{"formula": "Fe3Zn13", "sg": "Amm2", "xc": "r2SCAN meta-GGA", "nearest neighbours (Fe–Fe) [Å]": 2.48, "nearest neighbours (Fe–Zn) [Å]": 2.57, "nearest neighbours (Zn–Zn) [Å]": 2.60}
{"formula": "tetragonal intermetallic Co2Al3", "sg": "I4/mmm, tetragonal", "xc": "r2SCAN meta-GGA", "resistivity times mean free path along worst axis [×10⁻¹⁶ Ω m²]": 75.3}
{"formula": "orthorhombic scandium hafnium gallium germanide ScHfGaGe3", "sg": "Amm2, orthorhombic", "xc": "r2SCAN meta-GGA", "reflectance (450 nm) [%]": 54, "reflectance (550 nm) [%]": 52, "reflectance (633 nm) [%]": 55, "reflectance (650 nm) [%]": 55}
{"formula": "Pd", "sg": "Fm-3m", "xc": "r2SCAN meta-GGA", "states at the Fermi level per eV per atom of its element (Pd 4d)": 1.30}